Computed values

InAlNSb [Pmm2] by PET-OMat-S (machine-learned potential) (remark: doubtful: it relaxed to a cell whose proportions differ from the given one's by over 8%; without LO-TO splitting) -> top optical phonon 725 cm⁻¹
RbLaSn2O6 (rubidium lanthanum tin oxide) [I-42m] by HSE06@PBE -> calculated smallest direct gap 3.138 eV
PTeAsSe2, 2D sheet, +3% in-plane uniaxial strain perpendicular to the shortest lattice vector by DFT-PBE (remark: doubtful) -> work function 4.64 eV
indigane (InH3) [Pm-3m] by DFT-PBE -> calculated band gap 0.00 eV
PbSnSeTe [P4/mmm], under uniaxial strain of -1% in the [110] direction by PET-OMat-S (machine-learned potential) -> energy relative to the unstrained cell 1.079 meV/atom, uniaxial stress, positive in tension -1.103 GPa
ordered Si0.5Ge0.5 [Fm-3m] by DFT-PBE -> volume 18.0 Å³ per atom
intermetallic CoCu2Ni [Cm] by DFT-PBEsol -> energy of formation 0.10 eV per atom
GeZrO4 [R-3m] by DFT-PBE -> mean electron mass 0.48 electron masses
NbSb2 [C2/m], +1.6% biaxial strain in the (010) plane, other dimensions held by DFT-PBEsol -> calculated band gap 0.00 eV
ordered Cd0.5Zn0.5S [P-4m2], fixed CdZnSe2 cell by HSE06@PBE -> calculated band gap 2.02 eV
Pb2SnS2Se [I4mm], under uniaxial strain of +1.5% in the [100] direction by DFT-PBEsol -> energy relative to the unstrained cell 1.073 meV/atom, uniaxial stress, positive in tension 0.899 GPa
CuAu-ordered InGaSb2 [P-4m2] by DFT-PBE -> energy of formation -0.13 eV per atom
Cs4MnAs2Cl12 [R-3m] by DFT (LDA) -> largest spin moment on one atom 4.628 μB
SbOCl3 [P4_2/mnm], under an applied pressure of 1.5 GPa by r²SCAN+rVV10 -> mean electron mass 1.32 electron masses
intermetallic WCu [R-3m] by EAM (force field) -> volume 15.1 Å³ per atom
zinc tungstate (ZnWO4), 2D sheet by DFT-PBEsol -> electron affinity 4.14 eV